Ru2CoAgAl4 (R-3m) / SevenNet-0 (machine-learned potential) / elastic constant C44: 48.91 GPa / Poisson's ratio (Hill average): 0.366 / longitudinal speed of sound in a polycrystal: 5.645 km/s / transverse speed of sound in a polycrystal: 2.598 km/s / elastic Debye temperature: 364.2 K
C1 Cr1 N2 Ti2 (No. 156) / MACE-MPA-0 (machine-learned potential) / elastic constant C44: 167.4 GPa / Poisson's ratio (Hill average): 0.246 / longitudinal speed of sound in a polycrystal: 9.075 km/s / transverse speed of sound in a polycrystal: 5.270 km/s / elastic Debye temperature: 833.8 K
C1 Ge4 Si4 Sn1 (No. 160) / PET-MAD-S 1.6 (machine-learned potential) / elastic constant C44: 38.08 GPa / Poisson's ratio (Hill average): 0.281 / Vickers hardness (empirical estimate): 6.165 GPa / longitudinal speed of sound in a polycrystal: 5.547 km/s / transverse speed of sound in a polycrystal: 3.062 km/s / elastic Debye temperature: 372.1 K
Nb1 P1 (No. 187) / PET-OMAD-S (machine-learned potential) / elastic constant C44: 170.4 GPa / Poisson's ratio (Hill average): 0.259 / longitudinal speed of sound in a polycrystal: 6.841 km/s / transverse speed of sound in a polycrystal: 3.901 km/s / elastic Debye temperature: 517.4 K
C1 Hf1 N4 V4 (No. 160) / GFN1-xTB (tight binding) (remark: doubtful: it relaxed to a cell whose proportions differ from the given one's by over 8%) / elastic constant C44: 88.38 GPa / Poisson's ratio (Hill average): 0.289 / longitudinal speed of sound in a polycrystal: 6.099 km/s / transverse speed of sound in a polycrystal: 3.321 km/s / elastic Debye temperature: 537.1 K
Mg2 S6 Sn1 Zr1 (No. 146) / PET-OMat-S (machine-learned potential) / elastic constant C44: 24.33 GPa / Poisson's ratio (Hill average): 0.330 / longitudinal speed of sound in a polycrystal: 5.422 km/s / transverse speed of sound in a polycrystal: 2.732 km/s / elastic Debye temperature: 327.6 K
Mn (No. 225) / PBE (remark: doubtful) / elastic constant C44: 179.4 GPa / Poisson's ratio (Hill average): 0.297 / longitudinal speed of sound in a polycrystal: 7.411 km/s / transverse speed of sound in a polycrystal: 3.985 km/s / elastic Debye temperature: 599.2 K; vs lab value: Mn (A12, I-43m): longitudinal speed of sound = 5560 m/s, transverse speed of sound = 3280 m/s; Mn (I-43m): Poisson's ratio = 0.24 (polycrystal, derived from measured elastic moduli); Mn (phase not stated): Debye temperature = 410 K (low temperature limit)
Ba2InNbO6 (P4/mmm) / PBEsol / elastic constant C44: 72.27 GPa / Poisson's ratio (Hill average): 0.263 / longitudinal speed of sound in a polycrystal: 6.195 km/s / transverse speed of sound in a polycrystal: 3.511 km/s / elastic Debye temperature: 479.5 K
Ti2CuAl2 (R3m) / EAM (force field) / elastic constant C44: 23.53 GPa / Poisson's ratio (Hill average): 0.350 / longitudinal speed of sound in a polycrystal: 5.312 km/s / transverse speed of sound in a polycrystal: 2.553 km/s / elastic Debye temperature: 336.4 K
Al1 Ga1 Mg1 Se4 (No. 82) / SevenNet-0 (machine-learned potential) / elastic constant C44: 25.13 GPa / Poisson's ratio (Hill average): 0.276 / longitudinal speed of sound in a polycrystal: 3.826 km/s / transverse speed of sound in a polycrystal: 2.127 km/s / elastic Debye temperature: 237.7 K
ordered Mg₀.₂Hg₀.₈S (No. 119) / MACE-MPA-0 (machine-learned potential) / elastic constant C44: 24.62 GPa / Poisson's ratio (Hill average): 0.356 / longitudinal speed of sound in a polycrystal: 3.352 km/s / transverse speed of sound in a polycrystal: 1.585 km/s / elastic Debye temperature: 178.5 K
Ge5 Si1 (No. 164) / PET-MAD-S 1.6 (machine-learned potential) / elastic constant C44: 35.64 GPa / Poisson's ratio (Hill average): 0.253 / Vickers hardness (empirical estimate): 6.007 GPa / longitudinal speed of sound in a polycrystal: 4.987 km/s / transverse speed of sound in a polycrystal: 2.869 km/s / elastic Debye temperature: 336.5 K